{"compound": "Nb2SbO7F", "space_group": "Cmmm", "method": "hybrid DFT (HSE06)", "mean electron effective mass [electron masses]": 0.34}
{"compound": "BiInAu(112̄0)", "space_group": "P3m1, #156", "system": "7.0 Å film", "method": "DFT (PBEsol)", "work function [eV]": 4.27}
{"compound": "PtSnHfS₆", "space_group": "P312, #149", "method": "r2SCAN+rVV10+SOC", "mean electron effective mass [electron masses]": 0.93}
{"compound": "AgDySb₂(101)", "space_group": "P4/nmm, #129", "system": "7.9 Å film", "method": "DFT (PBEsol)", "work function [eV]": 4.66}